Computed values

With r²SCAN+rVV10, we obtain for CsYbInSe3 (space group Cmcm) a main component V_zz of the EFG tensor at Cs of 3.74 ×10²¹ V/m², a Cs quadrupolar asymmetry parameter η_Q of 0.22, a magnitude of the Cs quadrupole coupling constant of 0.310 MHz, a highest Cs NQR frequency of 0.066 MHz, a main component V_zz of the EFG tensor at In of -10.3 ×10²¹ V/m² and an In quadrupolar asymmetry parameter η_Q of 0.44.